First-principles data

Sc3GaO (#194) / HSE06 / DOS within ~0.2 eV of EF: 0.791 states/eV per atom
Ta2Nb2Ru (001) surface (#139), d_slab = 16.3 Å / PBEsol / DOS within ~0.2 eV of EF: 1.262 states/eV per atom
Zr3Ag5 (110) surface (#123), d_slab = 11.8 Å / PBEsol / DOS within ~0.2 eV of EF: 0.681 states/eV per atom
Zr3RuRh2 (10-10) surface (#164), d_slab = 11.9 Å / LDA / DOS within ~0.2 eV of EF: 0.826 states/eV per atom
MgPdAuZn (F-43m), (110) surface, 11.1 Å film / r2SCAN+SOC (remark: doubtful) / DOS within ~0.2 eV of EF: 0.345 states/eV per atom
Sc6Au5Ga (Cmmm), (010) surface, 14.3 Å film / r2SCAN (remark: doubtful) / DOS within ~0.2 eV of EF: 0.559 states/eV per atom
Ta4NbC4 (I4/m) / PBEsol / DOS within ~0.2 eV of EF: 0.342 states/eV per atom / polycrystalline shear modulus in the Voigt-Reuss-Hill approximation: 185.7 GPa / polycrystalline Young's modulus (Hill): 458.6 GPa / elastic stiffness constant C11: 569.9 GPa / elastic stiffness constant C12: 167.0 GPa / elastic stiffness constant C13: 115.7 GPa
MgRuNiAl (F-43m), (110) surface, 8.4 Å film / r2SCAN+rVV10 (remark: doubtful) / DOS within ~0.2 eV of EF: 0.708 states/eV per atom
Mg2CuAl (P63/mmc), (11-20) surface, 10.9 Å film / HSE06 / DOS within ~0.2 eV of EF: 0.287 states/eV per atom
IrNi5 (010) surface (#8), d_slab = 3.8 Å / r2SCAN (remark: doubtful: the cell isn't fully relaxed) / DOS within ~0.2 eV of EF: 0.912 states/eV per atom / electron spin polarization in an energy window around EF: -62.10 % / highest spin magnetic moment among all atomic sites: 1.368 Bohr magnetons
L12 Co3Pd (111) surface, d_slab = 8.3 Å / r2SCAN / DOS within ~0.2 eV of EF: 0.762 states/eV per atom / electron spin polarization in an energy window around EF: -72.27 % / highest spin magnetic moment among all atomic sites: 2.028 Bohr magnetons
Heusler ZrNi2Ga / BEEF-vdW / DOS within ~0.2 eV of EF: 0.816 states/eV per atom / mean Fermi speed: 3.205 10⁵ m/s
PdNi4Cu4 (#139) / optPBE-vdW / DOS within ~0.2 eV of EF: 1.120 states/eV per atom / electron spin polarization in an energy window around EF: -41.70 % / highest spin magnetic moment among all atomic sites: 0.261 Bohr magnetons
tin ditelluride (SnTe2) (#166) / LDA / DOS within ~0.2 eV of EF: 0.637 states/eV per atom
CaPdCuZn (11-20) surface (#160), d_slab = 8.5 Å / r2SCAN+D3(BJ) / DOS within ~0.2 eV of EF: 0.431 states/eV per atom
Ti2WB2, slab model of the (100) surface, about 9 Å thick, orientation given in the ordered crystal's axes, with zirconium in place of the outermost titanium / r2SCAN / DOS within ~0.2 eV of EF: 0.552 states/eV per atom
LaY4Au5 (#123) / PBEsol / DOS within ~0.2 eV of EF: 0.677 states/eV per atom / polycrystalline shear modulus in the Voigt-Reuss-Hill approximation: 32.23 GPa / polycrystalline Young's modulus (Hill): 86.56 GPa / elastic stiffness constant C11: 132.8 GPa / elastic stiffness constant C12: 68.41 GPa / elastic stiffness constant C13: 73.30 GPa
TaCo2Ni (100) surface (#119), d_slab = 5.4 Å / HSE06 / DOS within ~0.2 eV of EF: 0.354 states/eV per atom / electron spin polarization in an energy window around EF: -27.63 % / highest spin magnetic moment among all atomic sites: 1.990 Bohr magnetons
Sc3RhGaAl2Sn2, slab model of the (010) surface, film thickness ca. 12 Å, Miller–Bravais indices {10-10} in the underlying hexagonal lattice / BEEF-vdW / DOS within ~0.2 eV of EF: 0.524 states/eV per atom
InAlPSb (#11) / HSE06 / DOS within ~0.2 eV of EF: 0.247 states/eV per atom
CoTi2Si2 (100) surface (#127), d_slab = 8.8 Å / PBEsol / DOS within ~0.2 eV of EF: 0.594 states/eV per atom
Rh7Pt2 (#162) / r2SCAN / DOS within ~0.2 eV of EF: 1.464 states/eV per atom
SrPd4Si2 (001) surface (#136), d_slab = 7.5 Å / LDA / DOS within ~0.2 eV of EF: 0.452 states/eV per atom
LaSc2Al3, slab model of the (110) surface, about 12 Å thick, orientation given in the ordered crystal's axes, with zinc in place of the outermost aluminum / PBEsol / DOS within ~0.2 eV of EF: 0.788 states/eV per atom
MgTa4Rh5 (P4/mmm), (110) surface, 8.2 Å film / r2SCAN+SOC / DOS within ~0.2 eV of EF: 0.921 states/eV per atom
CaCo2Si2, slab model of the (100) surface, ~10 Å thick, outermost Co replaced by Zn / LDA / DOS within ~0.2 eV of EF: 0.598 states/eV per atom
WIrCo2 (Cmcm), (010) surface, 8.9 Å film / PBEsol / DOS within ~0.2 eV of EF: 1.157 states/eV per atom / electron spin polarization in an energy window around EF: -2.01 % / highest spin magnetic moment among all atomic sites: 0.427 Bohr magnetons
AlB2-type hafnium diboride / vdW-DF-cx / DOS within ~0.2 eV of EF: 0.104 states/eV per atom
Mg3PtPd, (001) film, about 9 Å thick ({110} on the underlying tetragonal axes), with Zn for the outermost Mg / HSE06 / DOS within ~0.2 eV of EF: 0.332 states/eV per atom
RuRh2NiAl4 (#99) / r2SCAN+rVV10 / DOS within ~0.2 eV of EF: 0.245 states/eV per atom
VNi2Al3 (#123) / optB86b-vdW / DOS within ~0.2 eV of EF: 0.453 states/eV per atom
ordered Zr0.8Ti0.2N (110) surface (#87), d_slab = 10.0 Å / PBEsol / DOS within ~0.2 eV of EF: 0.375 states/eV per atom